Simulation summary

We ran r2SCAN+U+rVV10 on tetragonal Cs3CoCl5(110) in I4/mcm (outermost layer Cs2Cl2, subsurface Cs and, on the other side, outermost layer Cs, subsurface 2 Cl) and found that its γ_avg is 0.28 J/m2, its occupied surface-state energy relative to the VBM is 0.32 eV and its isotropic part of the mean tensile surface stress is 0.1 N/m.